First-principles data

Within r2SCAN+rVV10, Ba2Nb5O9(001)/BaSnO3(100) is found to have a shortest film–substrate distance of 2.14 angstrom and an interface dipole (ID) of -1.07 eV.
The (201) surface of TmNi2RuBe2 in Cmmm (no spin) was studied in DFT (LDA), where its vacuum work function equals 4.4 eV.
Within r2SCAN+rVV10 with HSE06 band edges, MgBr2(0001) with a PrB6(111) overlayer (remark: this method failed a lab check: a barrier's change between two metals on one substrate; 4f levels left out) is found to have an n-type Schottky barrier of 1.29 eV and a p-type Schottky barrier of 4.17 eV.
MgO(100) with an Y2C3(100) overlayer was studied in r2SCAN+rVV10 with HSE06 band edges (remark: this method failed a lab check: a barrier's change between two metals on one substrate), where its n-type Schottky barrier equals 2.85 eV and its p-type Schottky barrier equals 3.85 eV.